Simulation summary

* SiO₂ (001) (space group P1̄), O-terminated, with Si beneath, from the bulk band edges: r²SCAN ionization potential 10.64 eV; vs experimental value: SiO2 (amorphous): ionisation energy = 9.4 eV
* ordered Cs₀.₄Rb₀.₆Br (space group C2/m), strontium dopant on a rubidium site, at (0, 0, 0), Wyckoff 2a: HSE06 (0/+) defect level above the top of the valence band 4.99 eV, (0/+) defect level below the bottom of the conduction band 0.21 eV
* Al₂Si₂O₇ (space group C2/c), aluminum vacancy: r2SCAN with HSE06 band edges PL band width W(300 K) for electron capture by the -2 state 0.90 eV
* MgZn2Se3 (space group Cc): r2SCAN with HSE06 band edges p-type pinning level above the valence band edge -0.15 eV, n-type doping limit below the CBM -0.12 eV